## MgF2(110) facet, ligand transfer F* + Al(CH3)3 → CH3* + AlF(CH3)2, which hands CH3 to a top Mg atom (originally bonded to 5 F; already with 1 CH3 in place of as many F), cell area 1.58 nm²
HSE06-D3(BJ)//r2SCAN+rVV10 results
remark: not checked against measurements
binding energy of the reactant on the surface before reaction (negative if bound): -1.42 eV